Computed values

## BAl2N3 (Immm)
HSE06@PBE results
computed E_gap: 3.6 eV

## orthorhombic ZrTa2TiSi4 (Pmmm)
r2SCAN results
electronic DOS in a window of about ±0.2 eV centered on the Fermi energy: 0.423 states/eV per atom

## monoclinic ordered MgTe0.75S0.25 (Cm)
AM05 results
electron effective mass m*: 0.24 m_0

## tetragonal HfZrSi2O8 (I-4m2), +4.5% isotropic strain within the (001) plane
PBEsol results
V/N: 12 Å3/atom

## orthorhombic KLaHf2O6 (Amm2)
PBE results
remark: doubtful: it includes the strain energy of another functional's geometry
heat of formation: -3.3 eV per atom

## orthorhombic VCo2NiSi2 (Pmn21)
PBE results
heat of formation: -0.5 eV per atom

## orthorhombic W2CoAg (Pmmm)
PBE results
remark: doubtful
magnetic moment per atom: 0.2 Bohr magnetons per atom

## HgSiNBi (P3m1)
optB88-vdW results
electronic DOS in a window of about ±0.2 eV centered on the Fermi energy: 0.163 states/eV per atom
average Fermi velocity: 2.854 10⁵ m/s
Hill-averaged shear modulus GH: 9.12 GPa
Hill-averaged Young's modulus: 25.80 GPa
elastic constant C11: 83.21 GPa
elastic constant C12: 39.58 GPa

## hexagonal LiNbO2 (P63/mmc), -0.5% isotropic strain within the (0001) plane
WC results
remark: without LO-TO splitting
highest optical phonon frequency at Γ: 711 1/cm

## orthorhombic B3N2As (Imm2)
PBE results
a-axis lattice constant: 2.860 Å
b-axis length: 8.619 Å
c: 4.046 Å
crystallographic density Dx: 4.508 g/cm^3
nearest-neighbor distance averaged over all atoms: 1.668 Å

## α-LiAlO2 (R-3m), +1% uniaxial strain along [0001], other dimensions held
HSE06@PBE results
computed E_gap: 8.3 eV

## tetragonal MgCdZn2O4 (I4/mmm)
MACE-MPA-0 (machine-learned potential) results
compression modulus: 147 GPa

## beta-pyrochlore CsW2O6, +2% isotropic strain within the (001) plane
PBE results
V/N: 16 Å3/atom

## CoNi4Si10 (C2/m)
PBE results
electronic DOS in a window of about ±0.4 eV centered on the Fermi energy: 0.215 states/eV per atom

## orthorhombic ZrW2TiSi4 (Pmm2), -0.5% isotropic strain within the (100) plane
LDA results
electronic DOS in a window of about ±0.2 eV centered on the Fermi energy: 0.431 states/eV per atom
energy relative to the unstrained structure: 0.884 meV per atom
mean in-plane normal stress in the tension-positive convention: -1.754 GPa

## BP, 2D form
PBE results
electron affinity (EA): 4.2 eV